{"formula": "EuH2F4", "sg": "Fddd", "xc": "r2SCAN shifted to the HSE06 gap", "photon energy at which the direct absorption coefficient reaches 1 μm⁻¹ [eV]": 4.83, "computed energy difference ΔE (absorption onset minus band gap) [eV]": 1.66, "photon energy at which the direct absorption coefficient reaches 10 μm⁻¹ [eV]": 4.91, "direct optical absorption coefficient α at λ = 589 nm [per μm]": 0.00, "ideal solar conversion efficiency of a 0.5 micron thick PV cell without phonon-assisted absorption [%]": 0.1}
{"formula": "pseudowollastonite (CaSiO3)", "sg": "C2/c", "xc": "r2SCAN shifted to the HSE06 gap", "photon energy at which the direct absorption coefficient reaches 1 μm⁻¹ [eV]": 7.25, "computed energy difference ΔE (absorption onset minus band gap) [eV]": 0.71, "photon energy at which the direct absorption coefficient reaches 10 μm⁻¹ [eV]": 8.05, "direct optical absorption coefficient α at λ = 589 nm [per μm]": 0.00, "ideal solar conversion efficiency of a 0.5 micron thick PV cell without phonon-assisted absorption [%]": 0.0}
{"formula": "NiF3", "sg": "P2/m", "xc": "r2SCAN+U+rVV10 shifted to the HSE06 gap", "photon energy at which the direct absorption coefficient reaches 1 μm⁻¹ [eV]": 5.32, "computed energy difference ΔE (absorption onset minus band gap) [eV]": 0.38, "photon energy at which the direct absorption coefficient reaches 10 μm⁻¹ [eV]": 7.56, "direct optical absorption coefficient α at λ = 589 nm [per μm]": 0.00, "ideal solar conversion efficiency of a 0.5 micron thick PV cell without phonon-assisted absorption [%]": 0.0}
{"formula": "PtLa2CaO6", "sg": "P2_1/c", "xc": "r2SCAN shifted to the HSE06 gap", "photon energy at which the direct absorption coefficient reaches 1 μm⁻¹ [eV]": 4.20, "computed energy difference ΔE (absorption onset minus band gap) [eV]": 0.13, "photon energy at which the direct absorption coefficient reaches 10 μm⁻¹ [eV]": 4.69, "direct optical absorption coefficient α at λ = 589 nm [per μm]": 0.00, "ideal solar conversion efficiency of a 0.5 micron thick PV cell without phonon-assisted absorption [%]": 0.0}
{"formula": "C11H9N3O", "sg": "P-1", "xc": "r2SCAN+rVV10 shifted to the HSE06 gap", "photon energy at which the direct absorption coefficient reaches 1 μm⁻¹ [eV]": 3.54, "computed energy difference ΔE (absorption onset minus band gap) [eV]": 0.04, "photon energy at which the direct absorption coefficient reaches 10 μm⁻¹ [eV]": 3.66, "direct optical absorption coefficient α at λ = 589 nm [per μm]": 0.00, "ideal solar conversion efficiency of a 0.5 micron thick PV cell without phonon-assisted absorption [%]": 1.1}
{"formula": "C21H30AuF6Sb", "sg": "R3", "xc": "r2SCAN+rVV10 shifted to the HSE06 gap", "photon energy at which the direct absorption coefficient reaches 1 μm⁻¹ [eV]": 4.84, "computed energy difference ΔE (absorption onset minus band gap) [eV]": 0.15, "photon energy at which the direct absorption coefficient reaches 10 μm⁻¹ [eV]": 6.06, "direct optical absorption coefficient α at λ = 589 nm [per μm]": 0.00, "ideal solar conversion efficiency of a 0.5 micron thick PV cell without phonon-assisted absorption [%]": 0.0}
{"formula": "PCl3", "sg": "Pnma", "xc": "r2SCAN+rVV10 shifted to the HSE06 gap", "photon energy at which the direct absorption coefficient reaches 1 μm⁻¹ [eV]": 4.90, "computed energy difference ΔE (absorption onset minus band gap) [eV]": 0.02, "photon energy at which the direct absorption coefficient reaches 10 μm⁻¹ [eV]": 5.09, "direct optical absorption coefficient α at λ = 589 nm [per μm]": 0.00, "ideal solar conversion efficiency of a 0.5 micron thick PV cell without phonon-assisted absorption [%]": 0.0}
{"formula": "Tl3K2CsF6", "sg": "C2/m", "xc": "r2SCAN shifted to the HSE06 gap", "photon energy at which the direct absorption coefficient reaches 1 μm⁻¹ [eV]": 4.36, "computed energy difference ΔE (absorption onset minus band gap) [eV]": 0.03, "photon energy at which the direct absorption coefficient reaches 10 μm⁻¹ [eV]": 4.84, "direct optical absorption coefficient α at λ = 589 nm [per μm]": 0.00, "ideal solar conversion efficiency of a 0.5 micron thick PV cell without phonon-assisted absorption [%]": 0.0}
{"formula": "C6H5Cu2N5", "sg": "P2_1/c", "xc": "r2SCAN+rVV10 shifted to the HSE06 gap", "photon energy at which the direct absorption coefficient reaches 1 μm⁻¹ [eV]": 3.01, "computed energy difference ΔE (absorption onset minus band gap) [eV]": 0.01, "photon energy at which the direct absorption coefficient reaches 10 μm⁻¹ [eV]": 3.06, "direct optical absorption coefficient α at λ = 589 nm [per μm]": 0.00, "ideal solar conversion efficiency of a 0.5 micron thick PV cell without phonon-assisted absorption [%]": 4.4}
{"formula": "AgLiF4", "sg": "C2/m", "xc": "r2SCAN shifted to the HSE06 gap", "photon energy at which the direct absorption coefficient reaches 1 μm⁻¹ [eV]": 3.23, "computed energy difference ΔE (absorption onset minus band gap) [eV]": 0.32, "photon energy at which the direct absorption coefficient reaches 10 μm⁻¹ [eV]": 3.92, "direct optical absorption coefficient α at λ = 589 nm [per μm]": 0.00, "ideal solar conversion efficiency of a 0.5 micron thick PV cell without phonon-assisted absorption [%]": 2.3}
{"formula": "FeLiSiO4", "sg": "Pc", "xc": "r2SCAN+U shifted to the HSE06 gap", "photon energy at which the direct absorption coefficient reaches 1 μm⁻¹ [eV]": 4.51, "computed energy difference ΔE (absorption onset minus band gap) [eV]": 0.06, "photon energy at which the direct absorption coefficient reaches 10 μm⁻¹ [eV]": 4.67, "direct optical absorption coefficient α at λ = 589 nm [per μm]": 0.00, "ideal solar conversion efficiency of a 0.5 micron thick PV cell without phonon-assisted absorption [%]": 0.0}
{"formula": "Mn2ZnBa6Cl6F12", "sg": "P-3", "xc": "r2SCAN+U shifted to the HSE06 gap", "photon energy at which the direct absorption coefficient reaches 1 μm⁻¹ [eV]": 6.43, "computed energy difference ΔE (absorption onset minus band gap) [eV]": 1.15, "photon energy at which the direct absorption coefficient reaches 10 μm⁻¹ [eV]": 7.08, "direct optical absorption coefficient α at λ = 589 nm [per μm]": 0.00, "ideal solar conversion efficiency of a 0.5 micron thick PV cell without phonon-assisted absorption [%]": 0.0}